crystal & symmetry & system & theory & remark & result \\
\hline
HgPbS₂ & P-4m2 & at 2 GPa & PET-OMAD-S (machine-learned potential) & without LO-TO splitting & highest optical phonon frequency at Γ 261 1/cm \\
Ba₂LaRuO₆ & R-3 & +1.5% biaxial strain in the (0001) plane & SevenNet-0 (machine-learned potential) & not the ground state; without LO-TO splitting & highest optical phonon frequency at Γ 681 1/cm \\
Li₂BaAsP & I4mm & - & PET-MAD-S 1.6 (machine-learned potential) & - & K_0 43 GPa \\
ε-Cu3Sn & Pmmn & +1.6% biaxial strain in the (001) plane, other dimensions held & SevenNet-l3i5 (machine-learned potential) & - & E(ε) − E(0) 5.352 meV per atom; mean in-plane stress σ_∥ (positive = tensile) 3.567 GPa \\